Compound; System; Method; Remark; Result
crystalline IrPt/ZrO2 interface; -; r2SCAN; a learned potential made the glass; "metal work function after separation from the dielectric 5.588 eV; unrelaxed work of adhesion 1.587 J/m2"
Zr2Si on AlGaN2 (0001); -; r²SCAN with HSE06 band edges; this method failed its lab check; "E_c − E_F at the interface 0.58 eV; E_F − E_v at the interface 3.61 eV"
Ni3B (011)/Sr2Si (001) interface; -; r²SCAN+rVV10 with HSE06 band edges; this method failed a lab check: a barrier's change between two metals on one substrate; "E_c − E_F at the interface 0.39 eV; E_F − E_v at the interface 0.40 eV"
Ge/Zn0.4375Cd0.5625S on Ge(110); -; HSE06 with spin–orbit coupling; -; "valence-band edge of the first layer above that of the second layer 2.055 eV; calculated bandgap of the first layer 0.716 eV; calculated bandgap of the second layer 2.505 eV"
NiSi2(001) contact to Si(001) with antimony substituted for silicon at the interface; areal density 1.69 × 10¹⁴ cm⁻²; HSE06; "an idealized interface; the same calculation in r2SCAN failed its lab check"; "energy on the substitutional site in the interior of Si relative to the main interface site 0.27 eV; energy difference ΔE (substitutional site in the 3rd Si atomic plane minus main interfacial site) 0.00 eV; substitutional impurity energy on the silicon site in the bulk region of NiSi2, referenced to the principal interface site 1.15 eV"
Pd2B (010) on an YScO3 (001) substrate; -; r²SCAN+rVV10; this method failed a lab check: work of separation; work of interfacial separation 1.46 J/m2
junction between InAs0.1875P0.125Sb0.6875 and In0.875Ga0.125P0.4375Sb0.5625 grown on In0.375Ga0.625Sb(110); -; HSE06 with spin–orbit coupling; -; "conduction-band edge of the second layer above that of the first layer -0.050 eV; valence-band edge of the first layer above that of the second layer 0.188 eV; calculated bandgap of the first layer 0.114 eV; calculated bandgap of the second layer 0.253 eV"
Pbcn V2C(010) on I-42d CuInS2(101); -; r²SCAN+rVV10; -; "d_min (film–substrate) 1.90 Å; interface dipole potential step ΔV -1.31 eV"
N in place of Si at the interface of GaP on Si(001); 1.69×10¹⁴ per cm²; HSE06; another sort of site lies lower; "dopant segregation energy (interface minus Si bulk) -0.55 eV; band offset shift (GaP − Si) -0.03 eV"
film of NiAl (110) on La2O3 (0001); -; r²SCAN+rVV10; this method failed a lab check: a work of adhesion's change between two substrates; "work of separation (WoS) 1.05 J/m2; metal–substrate work of adhesion W_a (not exceeding 2σ_metal) 1.05 J/m2; contact angle θ 118 deg"
film of Sr (111) on YSi (111); -; r²SCAN+rVV10; -; "work of separation (WoS) 1.21 J/m2; metal–substrate work of adhesion W_a (not exceeding 2σ_metal) 0.86 J/m2; contact angle θ 0 deg; equilibrium interfacial distance d_0 2.54 Å"
Pd in place of Ni at the interface of NiSi2(111) on Si(111), type B; 1.95×10¹⁴ per cm²; r2SCAN; "another sort of site lies lower; an idealized interface; this method failed its lab check"; "ΔE_seg (NiSi2 bulk → interface) -0.32 eV; ΔΦ_Bn (doped − undoped) -0.04 eV"